scalar-relativistic CCSD(T) run on an isolated pair of neutral Mn and Tc atoms, lowest electronic state found, head-on collision, by centre-of-mass energy (remark: not checked against measurements) finished: minimum internuclear distance at a collision energy of 100 eV = 0.997 Å, minimum internuclear distance at a collision energy of 300 eV = 0.796 Å, minimum internuclear distance at a collision energy of 1000 eV = 0.596 Å, minimum internuclear distance at a collision energy of 3000 eV = 0.4148 Å
scalar-relativistic CCSD(T) run on an isolated pair of neutral V and Ru atoms, lowest electronic state found, head-on collision, by centre-of-mass energy (remark: not checked against measurements; less sure, as one determinant describes the pair poorly) finished: minimum internuclear distance at a collision energy of 10 eV = 1.346 Å
scalar-relativistic CCSD(T) run on iron–zirconium neutral-atom pair in isolation, lowest state found, head-on (180° c.m. scattering), c.m. energies (remark: not checked against measurements) finished: minimum internuclear distance at a collision energy of 100 eV = 0.989 Å, minimum internuclear distance at a collision energy of 300 eV = 0.794 Å, minimum internuclear distance at a collision energy of 1000 eV = 0.591 Å, minimum internuclear distance at a collision energy of 3000 eV = 0.4102 Å